{"formula": "non-crystalline InGaZnO4 formed by cooling at 270 kelvin per picosecond", "case": "O atom (bonded to 1 In, 1 Ga and 1 Zn at 1.84 to 2.09 Å), defect-free, melt-quenched sample 5", "xc": "r²SCAN", "remark": "such values missed their lab check; a learned potential made the glass", "quadrupole coupling C_Q of ¹⁷O [MHz]": 3.96, "field-gradient asymmetry η": 0.83}